- Rb₂MnHgCl₆ in Fm3̄m: r2SCAN+rVV10 (remark: not the ground state) magnetization M 0.5 μ_B/atom
- RhCo4 in I4/mmm, (001) surface, 8.7 Å film: r2SCAN magnetization M 1.7 μ_B/atom
- Zr₄VCN₄ in I4mm, (110) surface plane, 4.5 Å thick film: r2SCAN+rVV10 magnetization M 0.2 μ_B/atom
- MnCo₄Al₃ in R3̄m: r2SCAN magnetization M 0.6 μ_B/atom
- NaMoF₆ in Fm3̄m: SCAN+rVV10 magnetization M 0.1 μ_B/atom
- RhCo in I4₁/amd, (110) surface plane, 9.0 Å thick film: HSE06 magnetization M 1.6 μ_B/atom
- IrNi₅ in P6̄2m, (101̄0) surface plane, 7.5 Å thick film: PBEsol magnetization M 0.7 μ_B/atom
- Mg3La2Co2 in C2/m, (100) surface, 14.9 Å film: r2SCAN magnetization M 0.2 μ_B/atom
- WCo₅ in P6̄2m: HSE06 (remark: doubtful: the cells may be in different spin or electronic states, so their differences needn't come from the stated change) magnetization M 1.4 μ_B/atom
- Co2P2O7 in C2/m, (110) surface, 5.0 Å film: r2SCAN+rVV10 magnetization M 0.5 μ_B/atom
- CoPd, slab model of the (101̄0) surface, film thickness ~9 Å, {211}-oriented with respect to the parent cubic axes, Pt in place of the outermost Pd: TM magnetization M 1.1 μ_B/atom
- Co₃Si₂Ge in P3̄m1: LDA magnetization M 0.2 μ_B/atom
- Pt₂Ni in I4/mmm, (100) surface plane, 4.1 Å thick film: r2SCAN magnetization M 0.7 μ_B/atom
- RhCo2NiAl4 in R-3m, (10-10) surface, 3.5 Å film: PBEsol magnetization M 0.0 μ_B/atom
- RuCoPbO₆ in P312, (112̄0) surface plane, 7.6 Å thick film: PBEsol (remark: doubtful) magnetization M 0.2 μ_B/atom
- MgMnNi₂N in P4/mmm: SCAN magnetization M 0.7 μ_B/atom
- CsNiC2N2Br in I4/mmm: r2SCANh magnetization M 0.1 μ_B/atom
- Rb₂CoF₆ in Fm3̄m: WC (remark: doubtful: the run may have ended in a false, metastable or unconverged electronic or spin state) magnetization M 0.5 μ_B/atom
- CoCuC₈N₁₂ in Cmmm: HSEsol (remark: not the ground state; doubtful) magnetization M 0.0 μ_B/atom
- KRuO3 in P21/c: PBEsol (remark: doubtful: the cell isn't fully relaxed) magnetization M 0.1 μ_B/atom
- Co₂Ni₃Pd₃ in P2/m: PBEsol magnetization M 0.8 μ_B/atom
- FeCo2PdNi4 in Pmmm: PBEsol magnetization M 1.1 μ_B/atom
- EuH₂ in Pnma: PBEsol magnetization M 2.3 μ_B/atom
- Mn2Co8Al5In in P2/m: HISS magnetization M 1.1 μ_B/atom